Calculated properties

According to r²SCAN+rVV10, ordered TlI<sub>0.75</sub>Br<sub>0.25</sub> in #229 has a ΔE<sub>f</sub> of -0.76 eV per atom. According to HSE06 hybrid DFT, KLaSn in Pnma has a calculated smallest direct gap of 0.98 eV.